Simulation summary

compound	symmetry	system	theory	remark	result
H/CoSi2(110) (Co–Si-terminated surface)	-	H adlayer at 9.9 at./nm² (8 at./cell), energetically preferred site of the most weakly held atom, rest of the layer still on the surface	rev-vdW-DF2	metastable, as a structure with another adatom moved lies lower	maximum displacement of a substrate atom due to all H atoms in the supercell 0.14 Å; H-induced host strain energy (supercell total for all H atoms) 0.26 eV
C_O + H near the interface of amorphous Al2O3 on amorphous InGa3Zn2O8	-	a-InGa3Zn2O8 side of interface 1, d = 1.0 Å	HSE06 hybrid DFT	one site in one model; one charge is only metastable; the passivant doesn't stay bonded at the defect; includes a wider rearrangement of the stack; an unsure charge correction; its depth differs with its charge; this method missed its lab check	+7/+6 CTL referenced to the VBM of amorphous InGa3Zn2O8 4.61 eV
amorphous SiO_x network with stoichiometry x = 1.75 (represented by Si40O70)	-	reaction Si-Si + HBr → Si-Br + H-Si of one molecule with one Si-Si bond, at one representative 2.32 Å bond, attacked Si coordinated to 3 O and 1 Si, leaving Si coordinated to 2 O and 2 Si at 106°, 106° and 117° to that bond	rev-vdW-DF2 on r2SCAN+rVV10 geometries	barely checked against measurements; the glass is a bond-switching model; other bonds change too; probably about 0.2 eV too low, to judge by coupled cluster on molecules	energy of the transition state with respect to the separated reactants (free molecule and glass) 2.93 eV; ETS − E(lowest state of the molecule beside the bond) 1.09 eV
amorphous Ta2O5 surface with OH at an areal density of 4.7 nm⁻²	-	C atom (in C6H19N3OTa; bonded to 3 H and N; one of 6 alike) of the adsorbed product of the step O-Ta(NMe2)4* + H2O → O-Ta(NMe2)3(OH)* + HNMe2 (earlier: Ta(NMe2)5 binds at O-H and loses NMe2 as HNMe2), surface coverage 0.79 nm⁻²	HSE06 ΔSCF on r2SCAN+rVV10 geometries	its lab check passed, but had no case like this; one small patch, and a learned potential made the glass; the surface is metastable, as it has a lower form; the product may have lower forms	C 1s core ionization energy (relative to the vacuum level of the surface with no adsorbate, calibrated using one experimental peak) 290.33 eV
gaseous CoCp(CO)(py)⁺	-	doublet, cation of: carbonyl(cyclopentadienyl)(pyridine)cobalt	B2GP-PLYP-D3(BJ)//ωB97X-D3(BJ)	spin-contaminated	quartet-state electronic energy with respect to the doublet state 0.75 eV
amorphous InGaO_x (In/Ga = 1/1)	-	In atom (with a share of the trapped electrons; neighbours O at 2.20, 2.27, 2.37 and 2.40 Å; nearest metal Ga at 3.19 Å; 1.95 Å from the defect) at an O vacancy (charge 0; the missing O was bonded to 2 In and 2 Ga; nearest metals In at 2.0 Å, Ga at 2.0 Å, Ga at 2.4 Å, In at 2.9 Å and In at 3.4 Å)	HSE06 on r2SCAN geometries	such values missed their lab check, which had only other elements; a learned potential made the glass	quadrupole coupling constant C_Q of ¹¹⁵In 170 MHz; quadrupole asymmetry parameter η 0.58
F_O in amorphous In-Ga-Zn-O (In:Ga:Zn = 2:2:1)	-	O position with first-shell Zn at 1.98, 1.99 Å and In at 2.13, 2.33 Å in the undefected host, EF at the CB minimum, (1/2)F2 and (1/2)O2 as energy references	HSE06 (relaxed in HSE06)	a learned potential made the glass; not checked against measurements; one site in one model; includes a lasting rearrangement of the glass	defect formation energy E^f[X^q] for q = +1 -0.83 eV
AlH3(N(CH3)3) adsorbed on Al-terminated RuAl(100) precovered with 13.0 F per nm²	-	1.07 nm² cell	rev-vdW-DF2	the layer rearranges into a higher form than its reference, and a lower one may exist; an adsorbed state may be short-lived	shortest bond between an Al atom of the adsorbate and an Al atom of the surface 2.83 Å; smallest bond length between H of the adsorbate and Al of the surface 1.73 Å; smallest bond length between H of the adsorbate and Ru of the surface 1.60 Å; intra-adsorbate Al–N bond length 1.99 Å; longest C–N bond in the adsorbed species 1.50 Å; longest Al–H bond in the adsorbed species 1.83 Å
amorphous InZnO_x (In/Zn = 2/1)	-	Zn atom (bonded to 4 O; 2.37 Å from the defect) at interstitial H (charge -1; as H on metal; nearest metals Zn at 1.6 Å, Zn at 2.4 Å, In at 2.7 Å, In at 3.3 Å and In at 3.4 Å)	r2SCAN meta-GGA	such values missed their lab check; a learned potential made the glass; usually not the lowest form at this charge; the sign means little, as η is near 1	⁶⁷Zn quadrupolar coupling constant C_Q 38.0 MHz; quadrupole asymmetry parameter η 0.93
clean Si(001)-2×1 with rebonded SB steps	-	reaction Ge2H6(g) → Ge2H5* + H* (dissociative adsorption) at the two atoms of the upper terrace's last dimer (bare Si and bare Si), 4.73 nm² cell	rev-vdW-DF2//r2SCAN+rVV10	not checked against measurements; the steps were kept buckled, though a level form with spins is lower in some methods	adsorption energy of the reactant before it reacts (negative values mean binding) -0.71 eV; reaction energy relative to the separated reactants -2.24 eV
interstitial-type O defect near the boundary of non-crystalline ZrO2 on non-crystalline Al2O3	-	z = 2.6 Å into a-Al2O3 (z = 0 at interface 2), bonding neighbors: q = +2, 2 Al + 1 O, and q = -2, 3 Al	TASK	one site in one model; a metastable level in HSE06; the glass itself may hold the carrier; the same calculation in HSE06 missed its lab check	+2/+1 CTL referenced to the VBM of amorphous ZrO2 0.83 eV
amorphous In2O3	-	In atom (neighbours O at 1.99, 2.08, 2.11, 2.23 and 2.36 Å; nearest metal In at 3.24 Å; 2.27 Å from the defect) at an O vacancy (charge +2; the missing O was bonded to 3 In; nearest metals In at 2.3 Å, In at 2.3 Å, In at 2.6 Å, In at 3.0 Å and In at 3.5 Å)	r2SCAN meta-GGA	not checked against measurements; a learned potential made the glass; includes a lasting rearrangement of the glass; without the cell's charged background, about 0.2 eV higher per unit of positive charge; with the core hole its sign may differ	initial-state In 1s binding energy relative to the average for indium in the defect-free film 0.19 eV; initial-state In 1s core-level shift (CLS) from the same atom's binding energy in the pristine structure 0.51 eV
amorphous InGaO_x (In/Ga = 1/5)	-	O atom (of a hydroxyl; neighbours Ga at 1.88 Å (which has 4 O), In at 2.14 Å (6 O); H at 0.973 Å; 0.97 Å from the defect) at interstitial H (charge +1; as a hydroxyl; nearest metals Ga at 2.4 Å, Ga at 2.6 Å, In at 2.7 Å, Ga at 2.9 Å and Ga at 3.6 Å)	r2SCAN with a full core hole	such values missed their lab check; a learned potential made the glass	O K-edge onset energy relative to that of the same atom in the defect-free cell 1.63 eV; O K-edge XAS spectral centroid relative to that of the same atom in the absence of the defect 0.70 eV
SiH3SiHSiH3 on CoSi(100) (Co/Si termination) precovered by 1,4-diisopropyl-1,4-diazabutadiene at 0.6 per nm²	-	1.56 nm² cell, iPr-dad: 1,4-diisopropyl-1,4-diazabutadiene	optB88-vdW//rev-vdW-DF2	the same calculation in rev-vdW-DF2 missed its lab check on clean surfaces	formation energy referenced to gas-phase SiH4 and H2 -3.20 eV
monoclinic zirconia	P21/c, No. 14	vacancy–titanium defect pair (VO–TiZr), charge -1, spin 1/2, on the O site with 3 Zr at a mean 2.09 Å, about C1 symmetry, nucleus: Zr with 6 O at 2.04 to 2.29 Å, 3.85 Å from the atom with the most spin	r2SCAN on HSE06 geometries	hardly checked against measurements for such a metal; the isotropic part is numerically unsure by about 3 MHz; the isotropic part lacks core polarization; in a test radical the isotropic part was over 25% off the all-electron value	a_iso(⁹¹Zr) 40.4 MHz
Ge diffusion along the [1-100] symmetric tilt boundary with a (11-22) boundary plane in hcp Ru	-	-	GGA-PBEsol	the same calculation in r2SCAN missed its lab check	Ge_Ru–V_Ru pair migration barrier along [1-100] 2.07 eV; Ge_Ru–V_Ru pair migration barrier along [11-2-3] 1.71 eV
the gas-phase insertion NbH3Cp2 + SiCl2 → NbH2(SiHCl2)Cp2	-	-	PBE0-D3(BJ)//ωB97X-D3(BJ)	the same calculation in ωB97M-V missed its lab check on activation energies	enthalpic barrier at 298 K from infinitely separated reactants along the singlet reaction path -57.1 kJ mol⁻¹
a-SiO2 with 4.1 surface OH sites per nm²	-	gain peak (mostly the O-H stretch of hydrogen-bonded OH bonded to Si; the higher in wavenumber of 2 such) in the infrared difference spectrum (after less before, reacting groups only, field normal to the surface, 20 cm-1 line width) of the step O-H* + O-Hf(C5H5)(NMe2)2* → (O)2Hf(C5H5)(NMe2)* + HNMe2 (earlier: HfCp(NMe2)3 binds at O-H and loses NMe2 as HNMe2), 1.5 nm² per periodic cell	r2SCAN+rVV10	such values missed their lab check in r2SCAN+rVV10; one small patch, and a learned potential made the glass; the product may have lower forms	harmonic vibrational wavenumber ν̃ 3347 cm-1
the gas-phase protolysis CoCl2 + (CH3)3CNH2 → Co((CH3)3CNH)Cl + HCl	-	-	r2SCAN-D4//ωB97X-D3(BJ)	the same calculation in ωB97M-V missed its lab check on transition metals' reaction enthalpies	molar reaction enthalpy ΔrH at T = 298 K 68.9 kJ mol⁻¹
amorphous InZnO_x (In/Zn = 5/1)	-	In atom (bonded to 6 O at 2.11 to 2.29 Å), quenched, defect-free, sample ID 6	r2SCAN meta-GGA	such values missed their lab check, which had only other elements; a learned potential made the glass	quadrupole coupling constant C_Q of ¹¹⁵In -191 MHz; quadrupole asymmetry parameter η 0.30
In impurity at the fcc-Cu Σ13(431)[-111] STGB	-	one segregated atom for every 0.98 nm² of boundary	RPBE	only its sign in r2SCAN was checked against measurements	Rice-Wang embrittlement energy per solute atom, signed negative for embrittlers and positive for cohesion enhancers, solute not redistributed after cleavage -0.23 eV
reaction Ni(CO)* → Ni* + CO* on Al-terminated Ni2Al3(10-11)	-	-	r2SCAN+rVV10//rev-vdW-DF2	this method puts whole depositions too far uphill	surface reaction energy ΔE, each adsorbate in its own cell 0.51 eV
protolytic elimination of HCl from Ta(CH3)3ClI + HI to form Ta(CH3)3I2 in the gas phase	-	-	transition-state theory with Eckart tunneling on ωB97M-V//ωB97X-D3(BJ)	this method missed its lab check on rates	log₁₀ of the rate coefficient in cm³ molecule⁻¹ s⁻¹ at 100 °C in the high-pressure limit -23.6; log₁₀ of the rate coefficient in cm³ molecule⁻¹ s⁻¹ at 200 °C in the high-pressure limit -21.5; log₁₀ of the rate coefficient in cm³ molecule⁻¹ s⁻¹ at 300 °C in the high-pressure limit -20.1; log₁₀ of the rate coefficient in cm³ molecule⁻¹ s⁻¹ at 400 °C in the high-pressure limit -19.1
Mg at the Σ5 symmetric tilt GB in bcc W with boundary plane (310) and tilt axis [001]	-	sitting substitutionally on W positions, solute excess counted as 6.3 solute atoms per nm²	LAK + Landauer transport	the same calculation in r2SCAN missed its lab check on pure metals' clean boundaries; the solute changed the boundary's structure; may not be converged	excess specific resistance relative to the clean boundary 1.75 fΩ m²; ASR (area-specific resistance) 3.03 fΩ m²; mean probability of electron backscattering at the interface 69.9 %; specific Landauer conductance (per unit area) 0.2306 ×10¹⁵ S/m²